Calculated properties

Calculations on In₃MnTi₄(310) (space group P4/mmm) with r²SCAN yield a surface energy per unit area of 1.58 J/m2. With r²SCAN+rVV10, we obtain for Hg₂ScSn(001) (space group Cmcm) a surface energy per unit area of 0.77 J/m2. Calculations on AlGeMn₂Th(103) (space group I4mm) with r²SCAN yield a surface energy per unit area of 1.31 J/m2. Calculations on KNb₂O₉RuSr₂(110) (space group P2/m) with GGA-PBEsol yield a surface energy per unit area of 1.22 J/m2. Calculations on the (011) surface of KNa2Sb (space group Pmmn) with r²SCAN yield a surface energy per unit area of 0.30 J/m2. With r²SCAN, we obtain for KLi₃S₂(011̄1) (space group P3̄m1) (remark: may be polar) a surface energy per unit area of 0.67 J/m2. With r²SCAN+rVV10, we obtain for C₂F₅N₂Sb(201) (space group Cmcm) a surface energy per unit area of 0.14 J/m2. With r²SCAN+rVV10, we obtain for Cd₆CsTe₈Tl₃(022̄1) (space group P3̄m1) a surface energy per unit area of 0.29 J/m2. Calculations on FeScSi(102) (space group Pnma) with r²SCAN yield a surface energy per unit area of 1.90 J/m2. Calculations on Sb₂Sn₂Zn(112) (space group I4₁/amd) with r²SCAN+rVV10 yield a surface energy per unit area of 0.63 J/m2. Calculations on the (101) surface of GeO2 (space group P21/c) with r²SCAN yield a surface energy per unit area of 1.27 J/m2. Calculations on Ba₃Ge₂Sn₄(112̄0) (space group P3m1) with r²SCAN yield a surface energy per unit area of 0.56 J/m2. With r²SCAN+rVV10, we obtain for the (10-14) surface of NaScTe2 (space group R-3m) a surface energy per unit area of 0.42 J/m2. With GGA-PBEsol, we obtain for AlCMn₂(101̄2) (space group P6₃/mmc) a surface energy per unit area of 2.21 J/m2. With r²SCAN+U, we obtain for BMoO₃(101̄7) (space group R3̄c) a surface energy per unit area of 1.48 J/m2. With r²SCAN, we obtain for MoN₂Zr(012) (space group Pnma) a surface energy per unit area of 2.17 J/m2.